{"formula": "CaHo2S4", "sg": "Pnma", "xc": "r2SCAN meta-GGA", "remark": "4f levels left out", "bandgap pressure coefficient αP [meV/GPa]": -47.7, "calculated band gap volume deformation potential [eV]": 3.27, "calculated logarithmic volume derivative of the minimum direct bandgap [eV]": 3.27, "bulk modulus [GPa]": 68.7}
{"formula": "KNaMnO₂", "sg": "#66", "xc": "r2SCAN+U", "bandgap pressure coefficient αP [meV/GPa]": 62.0, "calculated band gap volume deformation potential [eV]": -3.39, "calculated logarithmic volume derivative of the minimum direct bandgap [eV]": -3.62, "volume scaling exponent of the magnetic moment": 0.11, "bulk modulus [GPa]": 54.7}
{"formula": "AgGaO(SeO₄)", "sg": "#15", "xc": "r2SCAN meta-GGA", "bandgap pressure coefficient αP [meV/GPa]": 6.7, "calculated band gap volume deformation potential [eV]": -0.58, "calculated logarithmic volume derivative of the minimum direct bandgap [eV]": -0.96, "bulk modulus [GPa]": 86.2}
{"formula": "β-Zr₂O(PO₄)₂", "xc": "r2SCAN meta-GGA", "bandgap pressure coefficient αP [meV/GPa]": 31.3, "calculated band gap volume deformation potential [eV]": -4.97, "calculated logarithmic volume derivative of the minimum direct bandgap [eV]": -5.32, "bulk modulus [GPa]": 159}
{"formula": "CuTaO₃F", "sg": "#2", "xc": "r2SCAN meta-GGA", "bandgap pressure coefficient αP [meV/GPa]": 1.7, "calculated band gap volume deformation potential [eV]": -0.11, "calculated logarithmic volume derivative of the minimum direct bandgap [eV]": 0.24, "volume scaling exponent of the magnetic moment": 0.12, "bulk modulus [GPa]": 67.5}
{"formula": "CuZn₂F₆", "sg": "#136", "xc": "r2SCAN meta-GGA", "bandgap pressure coefficient αP [meV/GPa]": 2.8, "calculated band gap volume deformation potential [eV]": -0.34, "calculated logarithmic volume derivative of the minimum direct bandgap [eV]": -0.35, "volume scaling exponent of the magnetic moment": 0.02, "bulk modulus [GPa]": 122}
{"formula": "cascandite (CaScSi₃O₈(OH))", "xc": "r2SCAN meta-GGA", "bandgap pressure coefficient αP [meV/GPa]": 38.2, "calculated band gap volume deformation potential [eV]": -3.18, "calculated logarithmic volume derivative of the minimum direct bandgap [eV]": -3.61, "bulk modulus [GPa]": 83.4}
{"formula": "Sr₃MnSnO₇", "sg": "#107", "xc": "r2SCAN+U", "bandgap pressure coefficient αP [meV/GPa]": 29.0, "calculated band gap volume deformation potential [eV]": -4.19, "calculated logarithmic volume derivative of the minimum direct bandgap [eV]": -4.19, "volume scaling exponent of the magnetic moment": 0.47, "bulk modulus [GPa]": 144}
{"formula": "Ba₂As₂O₇", "sg": "#2", "xc": "r2SCAN meta-GGA", "bandgap pressure coefficient αP [meV/GPa]": 62.4, "calculated band gap volume deformation potential [eV]": -2.58, "calculated logarithmic volume derivative of the minimum direct bandgap [eV]": -2.72, "bulk modulus [GPa]": 41.3}
{"formula": "TaNb(PO₄)₃", "sg": "#161", "xc": "r2SCAN meta-GGA", "bandgap pressure coefficient αP [meV/GPa]": 14.7, "calculated band gap volume deformation potential [eV]": -0.98, "calculated logarithmic volume derivative of the minimum direct bandgap [eV]": -0.84, "volume scaling exponent of the magnetic moment": 0.00, "bulk modulus [GPa]": 66.6}
{"formula": "ZrSnO₄", "sg": "#88", "xc": "r2SCAN meta-GGA", "bandgap pressure coefficient αP [meV/GPa]": 33.0, "calculated band gap volume deformation potential [eV]": -6.22, "calculated logarithmic volume derivative of the minimum direct bandgap [eV]": -6.43, "bulk modulus [GPa]": 189}
{"formula": "BiSeI", "sg": "#62", "xc": "r2SCAN+rVV10", "bandgap pressure coefficient αP [meV/GPa]": -29.3, "calculated band gap volume deformation potential [eV]": 0.58, "calculated logarithmic volume derivative of the minimum direct bandgap [eV]": 0.50, "bulk modulus [GPa]": 19.9}